Calculated properties

formula & space group & system & method & remark & result \\
\hline
amorphous Al$_{2}$O$_{3}$ with 7.2 OH/nm² & - & reaction [C3H4F3S]* + MoO2Cl2 → Cl* + [C3H4F3S]MoO2Cl at a full inhibitor layer of CF3C2H4SH (bound by CF3C2H4SH + OH* → C3H4SF3* + H2O; 2.7 per nm²), less one molecule per cell,, 1.11 nm² cell & HSE06-D3(BJ)//r2SCAN+rVV10 & not checked against measurements; an unconfirmed saddle; one patch of a glass that a learned potential made; other bonds change too; the slab has a lower form & energy of the transition state with respect to the separated reactants -1.14 eV; activation barrier from the adsorbed state 0.42 eV \\
wurtzite GaN with Mg on 4.17% of the cation sites and Ta on 2.08% of the cation sites & - & stress-free, one quasi-random Ga45Mg2TaN48 cell & r2SCAN+rVV10 & - & average AIM (Bader) charge of Ga 1.66 e; average AIM (Bader) charge of Mg 1.70 e; average AIM (Bader) charge of Ta 2.52 e; average AIM (Bader) charge of N -1.68 e \\
freestanding (100)-oriented film of rocksalt MgO (Fm-3m, 5 cation layers thick) & - & bare & one-shot HSE06 on r2SCAN+rVV10 orbitals and geometries & this method missed its lab check; the k-mesh can miss a band edge & bulk-referenced ionization potential (average of the two surfaces) 6.24 eV \\
Te-alloyed polar Pca2₁ ZrO$_{2}$ with Te on 12.5% of cation sites & - & stress-free, one quasi-random Zr28Te4O64 cell, uniform polarization reversal with the polar and spacer layers swapping roles & HSE06 on r2SCAN+rVV10 geometries & - & calculated energy gap (at the transition state) 4.0 eV \\
C-alloyed polar Pca2₁ ZrO$_{2}$ with C on 6.25% of cation sites & - & stress-free, one quasi-random Zr30C2O64 cell, uniform polarization reversal with oxygen crossing the cation planes, through Pbcm & DFT-LDA & not checked against measurements & energy barrier for polarization reversal 207.4 meV per formula unit; ΔE between final and initial polarization states, E$_{final}$ − E$_{initial}$, with dopants kept on their original sites 0.1 meV per formula unit; spontaneous polarisation along c, taken as half the switched charge 71.6 μC cm⁻² \\
Nb5Ga13 & Cmmm & r2SCAN structure, axes c < a < b & r2SCAN + SOC + Boltzmann transport with a constant mean free path & the same calculation in r2SCAN missed its lab check; so anisotropic that a polycrystal's value can lie far from the mean & Hall carrier concentration n$_{H}$ at 295 K (from the magnitude of the mean R$_{H}$) 0.829 ×10²² cm⁻³; Hall mobility μ$_{H}$ at 295 K per nanometer of mean free path 2.62 cm² V⁻¹ s⁻¹ \\
bare Pt(111) surface & - & reaction MoO2Cl2 → MoOCl2* + O* (dissociative adsorption), 1.07 nm² cell & RPBE//r2SCAN+rVV10 & not checked against measurements; its electronic state is in doubt; other bonds change too & reaction energy from separated reactants to product 1.16 eV \\
tungsten disilicide & I4/mmm & isolated [001] wire in vacuum, 0.63 nm in diameter,, 18 atoms per repeat, as W6Si12 & r²SCAN & - & DOS at E$_{F}$ 0.578 states/(eV atom) \\
interfacial S in the Rh(111)/Ta-TaN(0001) coincidence interface (Ta-terminated TaN, WC structure type) & - & one solute atom per 1.00 nm², matched at 16:13 surface cells, rotated by 13.9°, TaN strained by 1.5% and 1.5% & r²SCAN & this method missed its lab check; an idealized interface, with no sites tried inside the TaN; the host has moments that may be an artifact; the conductor would break within itself first & solute-induced change in the work of separation per solute atom in the Rice-Wang model, solute on the TaN side after fracture (negative = embrittling) -4.41 eV; W$_{sep}$(segregated) − W$_{sep}$(clean) per unit area, solute on the TaN fracture surface -0.71 J/m2 \\
polar orthorhombic (Pca21) HfO$_{2}$ with La on 6.25% of the cation sites and Mo on 3.12% of the cation sites & - & stress-free, one quasi-random Hf29La2MoO64 cell, uniform polarization reversal with oxygen crossing the cation planes, through Pbcm & HSE06 on r2SCAN+rVV10 geometries & not checked against measurements & energy barrier for polarization reversal 179.6 meV per formula unit \\
Bi_4/graphene & - & unreacted with the surface & rev-vdW-DF2 & the same calculation in r2SCAN+rVV10 missed its lab check & energy of the heaped or upright form less the flat-lying form -1.66 eV \\
Gd-doped wurtzite GaN with Gd on 8.33% of cation sites & - & (0001) film at +3% biaxial strain, one quasi-random Ga44Gd4N48 cell & r2SCAN+rVV10 & this method missed its lab check & high-frequency dielectric constant perpendicular to the c axis 5.92; ε$_{∞}$,∥ 5.86 \\
cyclo[C(CO)CHCHCHCH]* → cyclo[C(C)CHCHCHCH]* + O* on Rh(211) & - & - & rev-vdW-DF2 & this method missed its lab check & barrier height from the adsorbed reactant to the transition state 0.88 eV; apparent activation energy relative to the gas-phase reactant -2.91 eV \\
L21 ScNi$_{2}$Sn & - & - & r2SCAN + Boltzmann transport with electron-phonon scattering & this method missed its lab check & intrinsic (phonon-limited) resistivity ρ at 295 K 43.8 μΩ·cm; λ$_{mfp}$ at 295 K, from ρλ/ρ$_{e}$-ph 2.96 nm \\
bare W(110) & - & HfCl4 adsorbed on a full inhibitor layer of hexanethiol (bound by HexSH → C6H13S* + ½ H2; 6.1 per nm²), 1.48 nm² cell & r2SCAN+rVV10 & - & shortest Hf–H distance between the molecule and an inhibitor (Hf in the molecule, H in the inhibitor) 2.91 Å; h(Hf) of the precursor above the uppermost heavy atom of the unperturbed layer 3.6 Å; net Bader charge of the adsorbed molecule -0.08 e \\
amorphous In-Ga-Zn oxide (In:Ga:Zn = 1:3:6) & - & In atom (neighbours O at 2.11, 2.13, 2.14, 2.15 and 2.24 Å; nearest metal Zn at 3.23 Å; 5.23 Å from the defect) at an O vacancy (charge +1; the missing O was bonded to 2 Ga and 2 Zn; nearest metals Ga at 1.9 Å, Zn at 2.4 Å, Zn at 2.4 Å, Ga at 2.7 Å and Ga at 3.5 Å) & HSE06 on r2SCAN geometries & a learned potential made the glass; this form is never the stable one in HSE06 & s-orbital spin population in the atom's PAW sphere 0.001 electrons; atomic p spin population (PAW sphere) 0.000 electrons; d-orbital spin population in the atom's PAW sphere 0.000 electrons \\